Simulation summary

With r²SCAN+rVV10 shifted to the HSE06 gap, we obtain for rhombohedral TlNaB2Cl8 (R-3) a refractive index extrapolated to infinite wavelength of 1.79, an electronic part of the relative permittivity (εel) of 3.19, a RI at 589 nm of 1.81, a Δn(λ → ∞) of 0.008, a birefringence at a wavelength of 589 nm of 0.009 and a Vd of 42.
Calculations on tetragonal CoBa2KO4 (I4/mmm) with r²SCAN+U shifted to the HSE06 gap yield a n⊥c (λ = 589 nm) of 2.05 and a nc(589 nm) of 1.89.
Calculations on La2NiPd (Amm2) with r²SCAN yield an EFG tensor eigenvalue Vzz for Ni of 1.88 ×10²¹ V/m², a η of the EFG at Ni of 0.76, an absolute value of eQV_zz/h at the nickel nucleus of 7.35 MHz, a highest Ni NQR frequency of 4.02 MHz, an EFG tensor eigenvalue Vzz for Pd of 6.82 ×10²¹ V/m² and a η of the EFG at Pd of 0.86.
With r²SCAN+rVV10, we obtain for orthorhombic TaLiRb2Se4 (Fddd) a mean atomic volume of 31.6 Å3/atom.
With r²SCAN, we obtain for rhombohedral W3ThCs2O12 (R-3m) a shortest W–O distance of 1.88 angstrom, a shortest Th–O distance of 2.30 angstrom and a shortest Cs–O distance of 3.31 angstrom.
With r²SCAN+rVV10, we obtain for orthorhombic K4P21I (Cmcm) a K 3p PDOS per atom integrated over occupied states of 6.0, an occupied K 3p band center relative to the valence band maximum of -13.84 eV, a P 3p PDOS per atom integrated over occupied states of 3.4, an I 5p PDOS per atom integrated over occupied states of 5.7 and an occupied I 5p band center relative to the valence band maximum of -1.90 eV.
Calculations on orthorhombic Ga4Ni2La (Pnma) with r²SCAN yield a ΔEf of -0.57 eV per atom.
With r²SCAN+rVV10, we obtain for trigonal Y3As2Te (P-3m1) a N(EF) with SOC of 0.23 per eV per atom.
With r²SCAN, we obtain for tetragonal GaY5Se4 (I4/m) an Y 4d PDOS per atom integrated over occupied states of 2.1, a Ga 4s PDOS per atom integrated over occupied states of 1.2, a band center ε_4s − EF of occupied Ga states of -6.32 eV, a Ga 4p PDOS per atom integrated over occupied states of 2.6, a band center ε_4p − EF of occupied Ga states of -1.41 eV and a Se 4p PDOS per atom integrated over occupied states of 4.6.
Calculations on monoclinic MnZnAc2O6 (C2/m) with r²SCAN+U yield an effective mass of holes in the b direction of 1.0 m_e, a mh at 5° to the (100) plane normal of 1.1 m_e and a m* of holes at 5° from the c-axis of 1.4 m_e.
With r²SCAN, we obtain for rhombohedral PuCd2MgO6 (R3) a Nv at 300 K of 9.4e+20 cm⁻³, an energy separation to the next valence band of the same spin of 0.69 eV and an energy separation between the spin-up and spin-down valence-band maxima of 0.87 eV.
With r²SCAN, we obtain for rhombohedral Pd2Rh7La3 (R-3m) a La 5d PDOS per atom integrated over occupied states of 2.1, a band center ε_5d − EF of occupied La states of -2.53 eV, a La 4f PDOS per atom integrated over occupied states of 0.2, a band center ε_4f − EF of occupied La states of -1.75 eV, a Rh 4d PDOS per atom integrated over occupied states of 8.2 and a band center ε_4d − EF of occupied Rh states of -2.26 eV.
With r²SCAN, we obtain for Pd6BP (R-3) a ⟨q_Bader⟩(Pd) of -0.09 e, a ⟨q_Bader⟩(B) of 0.30 e and a ⟨q_Bader⟩(P) of 0.23 e.
With r²SCAN+rVV10, we obtain for monoclinic C10H14N2O4Se (P21) an effective electron mass in the b direction of 1.6 m_e and an electron effective mass along a of 12 m_e.
With r²SCAN, we obtain for tetragonal Ru2Sc3Y (P4/mmm) a local magnetic moment on Y of 0.09 μ_B.
With r²SCAN+U, we obtain for orthorhombic Na2CoH2P2O6 (P212121) an EFG tensor eigenvalue Vzz for Co of 8.93 ×10²¹ V/m², a η of the EFG at Co of 0.62, an absolute value of eQV_zz/h at the cobalt nucleus of 90.7 MHz and a highest Co NQR frequency of 18.6 MHz.
With r²SCAN, we obtain for Ba2CaZn3 (Cmmm) a Ba 5p PDOS per atom integrated over occupied states of 6.0, a band center ε_5p − EF of occupied Ba states of -14.02 eV, a Zn 3d PDOS per atom integrated over occupied states of 10 and a band center ε_3d − EF of occupied Zn states of -7.19 eV.
With r²SCAN, we obtain for orthorhombic PdYbGe2 (Immm) a calculated energy gap including spin-orbit interaction of 0.00 eV.
With r²SCAN, we obtain for rhombohedral GaV2N (R-3m) an absolute value of eQV_zz/h at the gallium nucleus of 61.8 MHz, a highest Ga NQR frequency of 30.9 MHz, an EFG tensor eigenvalue Vzz for N of 0.11 ×10²¹ V/m², a η of the EFG at N of 0.00, an absolute value of eQV_zz/h at the nitrogen nucleus of 0.056 MHz and a highest N NQR frequency of 0.042 MHz.
Calculations on orthorhombic Pd2Sc3Si3 (Cmcm) with r²SCAN yield a stiffness coefficient c44 of 84.0 GPa, a stiffness coefficient c55 of 68.0 GPa and a stiffness coefficient c66 of 71.4 GPa.
Calculations on the 119Sn Mössbauer spectrum of Nb6InSn (Amm2) with r²SCAN yield a Sn IS vs. CaSnO3 or SnO2 of 1.45 mm/s, a quadrupole splitting (QS) at the Sn site of 0.09 mm/s, an EFG tensor eigenvalue Vzz for Sn of -0.95 ×10²¹ V/m² and a η of the EFG at Sn of 0.94.
With r²SCAN+rVV10, we obtain for orthorhombic Na7O2I3 (Cmmm) an in-plane conduction-band effective mass of 0.32 m_e, an electron effective mass mn* (density of states) of 0.33 m_e, an effective density of states in the conduction band at 300 K of 4.9e+18 cm⁻³, an energy separation to the next conduction band of 1.09 eV, a hole eff. mass of 6.1 m_e and an effective mass of holes within the layers of 4.2 m_e.
Calculations on tetragonal CuAgTl2I4 (I-42m) with r²SCAN+rVV10 yield an occupied Cu 3d band center relative to the valence band maximum of -0.83 eV, an I 5p PDOS per atom integrated over occupied states of 5.3 and an occupied I 5p band center relative to the valence band maximum of -2.57 eV.
Calculations on triclinic C16H15NOS (P1) with r²SCAN+rVV10 yield an electron effective mass mn* (density of states) of 5.1 m_e, an effective density of states in the conduction band at 300 K of 2.9e+20 cm⁻³, an energy separation to the next conduction band of 1.19 eV, a hole eff. mass of 11 m_e, a mh* (DOS) of 7.6 m_e and a Nv at 300 K of 5.2e+20 cm⁻³.